Calculated properties

PBE predicts that trigonal YAuOS (P3m1, trigonal) (remark: doubtful: it includes the strain energy of another functional's geometry) has a heat of formation of -1.3 eV/atom.